First-principles data

r²SCAN ΔSCF on r²SCAN+rVV10 geometries run on OH-terminated α-cristobalite SiO2(101) bearing 4.9 single Si–OH groups per square nanometer, N atom (in C6H18HfN3; bonded to 2 C and Hf; one of 2 alike) of the adsorbed product of the step O-Hf(NEtMe)3* + NH3 → O-Hf(NH2)(NEtMe)2* + HNEtMe (earlier: Hf(NEtMe)4 binds at O-H and loses NEtMe as HNEtMe), surface coverage 0.61 nm⁻² (remark: not checked against measurements; the product may have lower forms) finished: N 1s BE shift with respect to N attached to 2 C and one Hf in gas-phase tetrakis(ethylmethylamino)hafnium = 0.08 eV, initial-state component of the N 1s XPS chemical shift relative to nitrogen bonded to 2 C and Hf in gaseous tetrakis(ethylmethylamido)hafnium = 0.52 eV, final-state contribution to the N 1s core-level shift relative to N bonded to 2 C and Hf in gas-phase Hf(NEtMe)4 = -0.44 eV